CaPtSn3 (space group I4mm) / r2SCAN / Drude plasma energy ħΩ_p: 3.94 eV / Fermi velocity vF (rms): 7.26 ×10⁵ m/s / λ × ρ0: 24.5 ×10⁻¹⁶ Ω m² / ωp,min: 3.80 eV / Drude plasma energy (maximum over directions): 4.02 eV / product of resistivity and electron mean free path along the most favourable axis: 23.6 ×10⁻¹⁶ Ω m²
Cl6LuNa3 (space group R-3, #148) / r²SCAN+rVV10 / mn* parallel to the (001) plane: 3.7 m₀ / conduction-band effective mass along c: 5.2 m₀
C18H28CoN14O2S2 (space group P-1) / r²SCAN+rVV10 / minimum oxygen–hydrogen bond distance d_min: 0.97 angstrom / minimum carbon–hydrogen bond distance d_min: 1.08 angstrom / minimum carbon–nitrogen bond distance d_min: 1.18 angstrom / minimum carbon–sulfur bond distance d_min: 1.62 angstrom / minimum cobalt–nitrogen bond distance d_min: 2.05 angstrom
F6MoSrTl (space group P-31c, #163) / r²SCAN+U shifted to the HSE06 gap / refractive index for 589 nm light polarised normal to the c axis: 1.63 / c-axis refractive index at 589 nm: 1.60